Simulation summary

We ran r2SCAN+rVV10 on monoclinic VCrCl4I2 [C2/m, #12] (remark: not the ground state) and found that its electron effective mass is 3.73 m_e.

We ran PBEsol on tetragonal ordered Mg0.5Cd0.5Se [P-4m2, #115] and found that its electron effective mass is 0.13 m_e.

When tetragonal KLaZr2O6 [I-42m, #121] is calculated with r²SCAN, the electron effective mass is 3.86 m_e.

We ran r²SCAN on monoclinic Sr2Zr3O8 [C2/m, #12] and found that its electron effective mass is 1.29 m_e.

We ran GAM on CaIn2TeS3 [C2] and found that its electron effective mass is 0.46 m_e.

When tetragonal Cs5HBr4 [I4/mmm, #139] is calculated with r²SCAN, the electron effective mass is 0.53 m_e.

We ran rVV10 on an atomically thin sheet of monoclinic ScBiSb2Se6 [Cm, #8] (1 ML) and found that its electron effective mass is 0.21 m_e.

We ran mBJ on monoclinic SrCa2V2O8 [C2/m, #12] (remark: doubtful) and found that its electron effective mass is 2.96 m_e.

We ran HSEsol on monoclinic Co4P4Te3Se [Pc, #7] and found that its electron effective mass is 1.04 m_e.

We ran HSE06 on monoclinic SbGaS2Te [Cc, #9] (remark: doubtful) and found that its electron effective mass is 0.63 m_e.

We ran TASK on tetragonal Cs2N3Br [P4/mbm, #127] and found that its electron effective mass is 1.06 m_e.

When triclinic SrCaWO5 [P1, #1] is calculated with LAK, the electron effective mass is 3.40 m_e.

We ran HSE06 on tetragonal AlGe2Sb [I-42d, #122] and found that its electron effective mass is 0.15 m_e.

We ran HISS on an atomically thin sheet of orthorhombic SnTeS4 [Pmn21, #31] (layer count 4) (remark: doubtful) and found that its electron effective mass is 0.41 m_e.

We ran TM on tetragonal MgAl2Se4 [I-42m, #121] and found that its electron effective mass is 0.21 m_e.

When RbTlIn2I2Cl2 [P2/m] is calculated with HSE06 (remark: doubtful), the electron effective mass is 0.47 m_e.

We ran r2SCAN+D3(BJ) on monoclinic Bi4Te3SeS2 [Cm, #8] and found that its electron effective mass is 0.13 m_e.

When monoclinic Cd5HgS3Se3 [Cm, #8] is calculated with LDA (remark: doubtful: the gap is so narrow that the bands may be inverted), the electron effective mass is 0.04 m_e.

When Ga3Al2P2Sb3 [Cm] is calculated with PBEsol+D3(BJ), the electron effective mass is 0.24 m_e.

When triclinic SnPbCd2Br4I4 [P-1, #2] is calculated with r2SCAN+rVV10, the electron effective mass is 0.60 m_e.

We ran N12-SX on Pt3SeS5 [Cm] (remark: doubtful) and found that its electron effective mass is 0.35 m_e.

When tetragonal NaAlI4 (sodium tetraiodoaluminate) [I-4, #82] is calculated with HSE06, the electron effective mass is 0.44 m_e.

When Ag2CdSnTeS2Se [Cm] is calculated with mBJ, the electron effective mass is 0.18 m_e.

We ran r²SCAN on monoclinic Mg3Zn2Cd4Se9 [Cm, #8] and found that its electron effective mass is 0.14 m_e.